## NaBeAs [P-6m2, No. 187]
HLE17 results
remark: doubtful
mean electron effective mass: 0.43 m_e

## Na2RhO2F [P-3m1, No. 164]
SOGGA11 results
mean electron effective mass: 2.03 m_e

## In2SiGeO6 [P31m, No. 157]
r²SCAN results
mean electron effective mass: 0.30 m_e

## Pb2HfSnO6 [R3, No. 146]
r²SCAN results
remark: doubtful: two programs disagree under PBEsol
mean electron effective mass: 0.85 m_e

## RbIBr [C2/m, No. 12]
GGA-PBEsol results
mean electron effective mass: 0.62 m_e

## Rb2NaGaI4 [P2/m]
HSE results
mean electron effective mass: 0.53 m_e

## SrOF [C2/m, No. 12]
GGA-PBEsol results
mean electron effective mass: 1.03 m_e

## MgBeZn2O4 [I-42m, No. 121]
r²SCAN results
mean electron effective mass: 0.32 m_e

## Al4N3P [Pm, No. 6]
r²SCAN results
mean electron effective mass: 0.26 m_e

## In2Ga2AlN5 [R3m, No. 160]
mBJ results
mean electron effective mass: 0.19 m_e

## CsSrP [P4/nmm, No. 129]
SCAN+rVV10 results
mean electron effective mass: 0.51 m_e

## GaAl6Sb4As3 [R3m, No. 160]
HSE results
mean electron effective mass: 0.12 m_e

## YAgSeTe [R-3m]
r2SCAN+SOC results
remark: doubtful
mean electron effective mass: 0.56 m_e

## CdGa2Se3Te [P1, No. 1]
BEEF-vdW results
mean electron effective mass: 0.13 m_e

## Rb2Na3LiH6 [C2, No. 5]
WC results
mean electron effective mass: 0.67 m_e

## Hf2TiSiC4 [P3m1, No. 156]
r²SCAN results
mean electron effective mass: 0.53 m_e